formula	case	method	result
GaN:Lu (16.7 cat%), layered hexagonal structure with the layers fixed flat	pinned to the wurtzite polymorph's (0001) surface mesh, biaxial in-plane strain of -2%, cation disorder from a single Ga$_{40}$Lu$_8$N$_{48}$ SQS	r²SCAN+rVV10	average QTAIM atomic charge of Ga 1.64 e; average QTAIM atomic charge of Lu 1.97 e; average QTAIM atomic charge of N -1.70 e
rock salt GaN with Mg on 12.5% of the cation sites and Zr on 12.5% of the cation sites	stress-free, one quasi-random Ga36Mg6Zr6N48 cell	r²SCAN+rVV10	average QTAIM atomic charge of Ga 1.72 e; average QTAIM atomic charge of Zr 2.39 e; average QTAIM atomic charge of Mg 1.72 e; average QTAIM atomic charge of N -1.80 e
wurtzite-type GaN containing Si at 6.25% of cation sites and charge-balancing cation vacancies at 2.08% of cation sites	0 GPa, Ga$_{44}$Si$_3$N$_{48}$ quasirandom supercell, single configuration	r²SCAN+rVV10	average QTAIM atomic charge of Ga 1.67 e; average QTAIM atomic charge of Si 3.15 e; average QTAIM atomic charge of N -1.73 e
wz-GaN with a cation-site Gd concentration of 33.3%	(0001) thin film under +1% biaxial strain, one quasirandom Ga$_{32}$Gd$_{16}$N$_{48}$ supercell	r²SCAN+rVV10	average QTAIM atomic charge of Ga 1.61 e; average QTAIM atomic charge of Gd 1.88 e; average QTAIM atomic charge of N -1.70 e
rock salt GaN with Zn on 4.17% of the cation sites and Zr on 4.17% of the cation sites	stress-free, one quasi-random Ga44Zn2Zr2N48 cell	r²SCAN+rVV10	average QTAIM atomic charge of Ga 1.75 e; average QTAIM atomic charge of Zr 2.41 e; average QTAIM atomic charge of Zn 1.21 e; average QTAIM atomic charge of N -1.76 e
wurtzite-type GaN containing Zr at 12.5% of cation sites and charge-balancing cation vacancies at 4.17% of cation sites	0 GPa, Ga$_{40}$Zr$_6$N$_{48}$ quasirandom supercell, single configuration	r²SCAN+rVV10	average QTAIM atomic charge of Ga 1.66 e; average QTAIM atomic charge of Zr 2.32 e; average QTAIM atomic charge of N -1.67 e
wurtzite-type GaN containing Ti at 12.5% of cation sites and charge-balancing cation vacancies at 4.17% of cation sites	0 GPa, Ga$_{40}$Ti$_6$N$_{48}$ quasirandom supercell, single configuration	r²SCAN+rVV10	average QTAIM atomic charge of Ga 1.67 e; average QTAIM atomic charge of Ti 2.03 e; average QTAIM atomic charge of N -1.65 e
zinc blende GaN with Dy on 25% of the cation sites	stress-free, one quasi-random Ga36Dy12N48 cell	r²SCAN+rVV10	average QTAIM atomic charge of Ga 1.61 e; average QTAIM atomic charge of Dy 1.88 e; average QTAIM atomic charge of N -1.68 e
zinc blende Ga0.75Sc0.25N with Gd on 16.7% of the cation sites	stress-free, one quasi-random Ga28Sc12Gd8N48 cell	r²SCAN+rVV10	average QTAIM atomic charge of Ga 1.60 e; average QTAIM atomic charge of Sc 1.87 e; average QTAIM atomic charge of Gd 1.85 e; average QTAIM atomic charge of N -1.71 e
wz-GaN:Zn,Zr with 16.7% Zn and 16.7% Zr as percentages of all cation sites	(0001) thin film under 0% biaxial strain, one quasirandom Ga$_{32}$Zn$_8$Zr$_8$N$_{48}$ supercell	r²SCAN+rVV10	average QTAIM atomic charge of Ga 1.65 e; average QTAIM atomic charge of Zn 1.10 e; average QTAIM atomic charge of Zr 2.30 e; average QTAIM atomic charge of N -1.67 e
zinc blende GaN with Mg on 16.7% of the cation sites and Hf on 16.7% of the cation sites	stress-free, one quasi-random Ga32Mg8Hf8N48 cell	r²SCAN+rVV10	average QTAIM atomic charge of Ga 1.63 e; average QTAIM atomic charge of Hf 2.30 e; average QTAIM atomic charge of Mg 1.69 e; average QTAIM atomic charge of N -1.75 e
wz-GaN:Mg,Ti with 4.17% Mg and 4.17% Ti as percentages of all cation sites	0 GPa, Ga$_{44}$Mg$_2$Ti$_2$N$_{48}$ quasirandom supercell, single configuration	r²SCAN+rVV10	average QTAIM atomic charge of Ga 1.67 e; average QTAIM atomic charge of Mg 1.70 e; average QTAIM atomic charge of Ti 2.05 e; average QTAIM atomic charge of N -1.68 e